With transition-state theory on HSE06-D3(BJ)//r²SCAN+rVV10 (no better than guessing on published processes), we obtain for the initial uptake of Mo(CO)6 with no inhibitor on Si0.5Ge0.5(100)-(2×1), with one H on each dimer atom versus amorphous SiO2 with 4.1 OH per nm² (precursor at 10 Pa) (remark: r2SCAN+rVV10 missed its lab check on sticking probabilities; first steps on ideal surfaces, not a film's selectivity; one patch of a glass that a learned potential made; the slab has a lower form; this approach missed its lab check on selectivity) a log10 of the uptake rate on H-terminated SiGe over that on SiO2 (150 °C) of -4.7, a log10 of the uptake rate on H-terminated SiGe over that on SiO2 (250 °C) of -3.6 and a log10 of the uptake rate on H-terminated SiGe over that on SiO2 (350 °C) of -2.8.